formula & system & functional & remark & result \\
\hline
AlH$_2$(N(CH$_3$)$_3$)* → AlH(N(CH$_3$)$_3$)* + H* on Mo(110) & - & r2SCAN+rVV10//rev-vdW-DF2 & the same calculation in rev-vdW-DF2 missed its lab check; no saddle, as the path falls straight to the products; further bonds break past the saddle; the top lies below the separated reactants or products & ΔE$_{max}$ of the proposed path vs. adsorbed reactant -0.01 eV \\
amorphous 3:1:2 indium-gallium-zinc oxide & O atom (bonded to 2 In and 1 Ga at 1.85 to 2.14 Å), quenched structure 1, no defects & LAK on r2SCAN geometries & such values missed their lab check; a learned potential made the glass & ¹⁷O NMR quadrupolar coupling parameter C_Q 4.49 MHz \\
benzaldehyde adsorbed on 4H-SiC(0001), with one OH on each top Si atom & not dissociated, surface concentration 1.02E14 cm-2 & r2SCAN+rVV10 & not checked against measurements; an idealized termination & E$_{ad}$ (negative values indicate attraction to the surface) -0.62 eV \\
wurtzite-structure GaN with 50% of its cation sites occupied by Y & zero pressure, single Ga$_{24}$Y$_{24}$N$_{48}$ SQS realization, uniform (no nucleation or domain walls) switching through the layered hexagonal structure & HSE06 on r2SCAN+rVV10 geometries & - & calculated band gap (at the transition state) 2.2 eV \\
m-Hf$_{0.5}$Zr$_{0.5}$O$_2$ (111) slab in vacuum (P21/c, 6 cation layers) & alternating Hf/Zr atomic layers, clean surfaces & r2SCAN+rVV10 & not checked against measurements & specific surface energy (mean of both faces) 1.6 J m⁻²; E$_{rel}$ (reference: bulk monoclinic P21/c) 419.2 meV per cation; magnitude of the vacuum-level offset between the two faces 0.02 eV \\
clean surface of InGaZnO$_4$ in the amorphous phase & Zr atom (bonded to 4 Cl, and to 2 O of the surface) of intact adsorbed ZrCl4, at a coverage of 0.86/nm² & r2SCAN ΔSCF on r2SCAN+rVV10 geometries & not checked against measurements; one small patch, and a learned potential made the glass; less sure for a transition metal in a compound & ΔE$_B$(Zr 3d5/2) relative to Zr bound to 4 Cl in ZrCl$_4$(g) -0.99 eV; Zr 3d5/2 XPS shift due to initial-state effects, relative to Zr with 4 bonded Cl neighbors in ZrCl$_4$ vapor 0.22 eV; screening term in ΔE$_B$(Zr 3d5/2) relative to Zr bound to 4 Cl in ZrCl$_4$(g) -1.21 eV \\
gas-phase dissociative electron attachment e⁻ + MoCp2Cl → MoCp2⁻ + Cl & - & PBE0-D3(BJ)//ωB97X-D3(BJ) & not checked against measurements & thermochemical reaction threshold ΔE(0 K) 2.97 eV \\
an extra Ru atom in amorphous Zn2SiO4 & charge +1, Fermi level at mid-gap, mean over cells' lowest sites & HSE06 on r2SCAN geometries & not checked against measurements; a learned potential made the glass & incorporation energy relative to an isolated Ru atom -3.62 eV \\